DFT results

a collision-limit estimate on r2SCAN-D4//PBE0-D3(BJ) predicts that the gas-phase reaction Ni(CO)3(py) → Ni(CO)2(py) + CO (py: pyridine) (remark: not checked against measurements) has a log10 of the upper limit to the high-pressure-limit rate constant (s⁻¹) at 200 °C of 2.5, a log10 of the upper limit to the high-pressure-limit rate constant (s⁻¹) at 300 °C of 5.1 and a log10 of the upper limit to the high-pressure-limit rate constant (s⁻¹) at 400 °C of 6.8.